Crystal & Symmetry & Case & experiment & Theory & Remark & Result \\
\hline
ordered Cs0.5Rb0.5LiZnO2 & No. 21 & +1% uniaxial strain along [001] & - & DSH & - & calculated band-gap energy 5.7 eV \\
ordered Cd0.25Zn0.75S0.625Se0.375 & No. 156 & - & - & r2SCAN & - & conduction-band effective mass 0.17 mₑ \\
CsAuC2 (cesium gold carbide) & No. 123 & - & - & rev-vdW-DF2 & - & heat of formation 0.1 eV/atom \\
FeCo4Ge3 & P4/mmm & - & - & r2SCAN & without LO-TO splitting & highest Γ-point phonon frequency 287 cm-1 \\
ZrAgCu & I4mm & - & - & SevenNet-l3i5 (machine-learned potential) & without LO-TO splitting & highest Γ-point phonon frequency 193 cm-1 \\
PdCuGa2 intermetallic & No. 123 & - & - & r2SCAN & - & heat of formation -0.3 eV/atom \\
LaCuSi3 (lanthanum copper silicide) & No. 42 & - & - & r2SCAN & - & near-Fermi-level density of states (DOS, window half-width ≈ 0.4 eV) 0.361 states/eV per atom \\
Ru2InSn intermetallic & No. 123 & - & - & LDA & - & near-Fermi-level density of states (DOS, window half-width ≈ 0.2 eV) 0.492 states/eV per atom \\
ZrMoN & Pmn21 & - & - & HSE06 & - & heat of formation -0.8 eV/atom \\
Nb3Ru2Mo intermetallic & No. 38 & - & - & r2SCAN & - & average volume per atom 16 Å3/atom \\
A15 V3Au & - & -1.2% biaxial strain in the (001) plane & - & PBEsol & - & energy relative to the unstrained structure 5.126 meV atom⁻¹; average in-plane normal stress (+ tensile, − compressive) -5.328 GPa \\
zinc selenogallate (ZnGa2Se4) & No. 111 & on the lattice of ZnIn2Se4 & unstrained ZnGa2Se4 (phase not stated): band gap = 2.2 eV (298 K, approximate value) & HSE06 & - & calculated band-gap energy 1.6 eV \\